Computed values

Task: estimate the PBEsol result for In2Ga3P4As (Cm) (+1% uniaxial strain along [100]).
Answer: volume 22.7 Å³ per atom

Q: What does PBEsol give for Au3W (P6_3/mmc)?
A: The density of states within about 0.2 eV of the Fermi level is 0.873 states/eV per atom.

Task: estimate the r2SCAN result for BiYRbH (R3m) (on the lattice of RbInBiH).
Answer: shear modulus (Hill average) 7.59 GPa, Young's modulus (Hill average) 20.91 GPa, elastic constant C11 35.66 GPa, elastic constant C12 27.02 GPa and elastic constant C13 22.20 GPa

Q: What does SOGGA give for ZnSn2PbSe4 (P4mm)?
A: The volume is 24.7 Å³ per atom.

Task: estimate the rVV10 result for Pd2Ir7 (P-31m).
Answer: density of states within about 0.2 eV of the Fermi level 1.176 states/eV per atom

Task: estimate the r2SCAN result for RuV5Ge2 (P-4m2).
Answer: formation energy -0.48 eV per atom

Q: What does SevenNet-0 (machine-learned potential) give for Cs2N3Cl (P4/mbm)?
A: The bulk modulus is 14 GPa.

Task: estimate the PET-OMat-S (machine-learned potential) result for Zn2CuAu (Pmmn).
Answer: lowest optical phonon at the zone centre (negative if imaginary) 62.11 cm⁻¹

Task: estimate the PBEsol+DMFT result for CrCu2Se4 (P-42m).
Answer: largest lasting moment of a d shell in the paramagnet 0.165 μB, largest instantaneous moment of a d shell 1.935 μB and mass enhancement of the quasiparticles 1.109

Q: What does SCAN give for Mn2Co3Ge (P-3m1)?
A: The calculated band gap is 0.00 eV.

Q: What does PBEsol give for MnCrW2 (Fm-3m)?
A: The density of states within about 0.2 eV of the Fermi level is 0.841 states/eV per atom, the mean Fermi velocity is 3.247 10⁵ m/s, the shear modulus (Hill average) is 128.0 GPa, the Young's modulus (Hill average) is 337.5 GPa, the elastic constant C11 is 494.1 GPa and the elastic constant C12 is 217.0 GPa.

Q: What does r2SCAN+rVV10 give for Sn2La5O12 (C2/m)?
A: The formation energy is -3.08 eV per atom.

Q: What does HSE06 give for VWB4 (Pmmm) (-1% uniaxial strain along [100])?
A: The calculated band gap is 0.00 eV.

Task: estimate the PBEsol result for Cs2SnBrCl3I2 (Fmm2).
Answer: volume 35.9 Å³ per atom

Task: estimate the SevenNet-0 (machine-learned potential) result for GaRh2YGe (P4/nmm).
Answer: volume 17.9 Å³ per atom

Q: What does r2SCAN give for CuSnSrSe3 (P2_1/m)?
A: The density is 5.483 g/cm³, the mean distance to the nearest neighbour is 2.702 Å, the lattice constant a is 8.718 Å, the lattice constant b is 4.096 Å, the lattice constant c is 8.859 Å and the β of the conventional cell is 104.0 °.

Task: estimate the PBEsol result for Al4NiGd2Si2 (I4/mmm).
Answer: density 5.566 g/cm³, mean distance to the nearest neighbour 2.601 Å, lattice constant a 4.090 Å, lattice constant c 19.16 Å and mean distance from the Gd site to its 9 nearest neighbours 2.988 Å

Q: What does MACE-MPA-0 (machine-learned potential) give for ZnLuPO (R-3m)?
A: The volume is 16.0 Å³ per atom.

Task: estimate the PET-OMat-S (machine-learned potential) result for Ni2PtCo2Fe3 (Fmmm).
Answer: shear modulus (Hill average) 83.21 GPa, Young's modulus (Hill average) 217.0 GPa, Poisson's ratio (Hill average) 0.304, longitudinal speed of sound in a polycrystal 5.320 km/s, transverse speed of sound in a polycrystal 2.822 km/s and elastic Debye temperature 411.6 K

Q: What does r2SCAN give for ZrP2O6H2 (P-3m1) (-1.6% biaxial strain in the (0001) plane)?
A: The calculated smallest direct gap is 5.152 eV.

Q: What does rev-vdW-DF2 give for Fe4CoGa5 (P4/mmm)?
A: The net magnetic moment is 0.22 μB per atom.

Q: What does SevenNet-0 (machine-learned potential) give for Cs2Ba2AsSb (P4mm) (remark: doubtful: it relaxed to a cell whose proportions differ from the given one's by over 8%)?
A: The bulk modulus is 15 GPa.

Q: What does PBEsol give for InPd6Gd2 (P-3m1) (-0.75% uniaxial strain along [0001])?
A: The mean transverse strain is 0.265 %.

Q: What does WC give for SrGe3Te4 (Pm)?
A: The calculated band gap is 0.52 eV.

Task: estimate the HSE06+BSE result for elemental nitrogen (C222_1) (at 2 GPa).
Answer: median energy of the optical transitions 12.71 eV

Task: estimate the MEAM (force field) result for A15 PtV3 (Pm-3n) (-2% biaxial strain in the (001) plane).
Answer: energy relative to the unstrained cell 11.82 meV/atom and mean in-plane stress, positive in tension -6.975 GPa

Q: What does PBEsol give for Au6TaSb (P4/mmm)?
A: The formation energy is 0.08 eV per atom.

Task: estimate the rev-vdW-DF2 result for BaSrPBr (R3m).
Answer: volume 33.9 Å³ per atom

Task: estimate the HSE06 result for Cd4PbSe5 (Imm2).
Answer: calculated smallest direct gap 2.178 eV

Task: estimate the MACE-MPA-0 (machine-learned potential) result for CuRu9Fe2 (P4/mmm) (-1.5% biaxial strain in the (001) plane).
Answer: energy relative to the unstrained cell 7.529 meV/atom and mean in-plane stress, positive in tension -6.246 GPa

Q: What does HSE06+D3(BJ) give for TaNbTe (P4mm)?
A: The density of states within about 0.2 eV of the Fermi level is 0.532 states/eV per atom, the shear modulus (Hill average) is 52.40 GPa, the Young's modulus (Hill average) is 135.6 GPa, the elastic constant C11 is 246.8 GPa, the elastic constant C12 is 129.8 GPa and the elastic constant C13 is 53.92 GPa.

Q: What does PBEsol give for Mg2PN3 (Cmc21) (-2.4% uniaxial strain along [010])?
A: The energy relative to the unstrained cell is 4.031 meV/atom and the uniaxial stress, positive in tension is -4.836 GPa.